{"formula": "triclinic CsCl2", "sg": "No. 2", "case": "neutral vacancy on the Cl sublattice (V_Cl) (1-fold site), 30-atom simulation cell", "xc": "DFT-HSE06", "calculated gap between filled and empty levels [eV]": 2.490, "net spin moment of the cell [μB]": 1, "largest spin moment on one atom [μB]": 0.414}
{"formula": "cubic Mg8SiSn3", "sg": "No. 221", "case": "In substituting for Sn (In_Sn), 1 out of 6", "xc": "DFT-r2SCAN", "calculated gap between filled and empty levels [eV]": 0.000}
{"formula": "trigonal HgB2C8N8", "sg": "No. 164", "case": "neutral vacancy on the B sublattice (V_B), 38-atom simulation cell", "xc": "HSE06+D3(BJ)", "remark": "doubtful: the run may have ended in a false, metastable or unconverged electronic or spin state", "calculated gap between filled and empty levels [eV]": 1.879}
{"formula": "triclinic CuBaP2O7", "sg": "No. 2", "case": "Lu substituting for Ba (Lu_Ba), 1 out of 4", "xc": "DFT-HSE06", "calculated gap between filled and empty levels [eV]": 0.177, "net spin moment of the cell [μB]": 3, "largest spin moment on one atom [μB]": 0.776}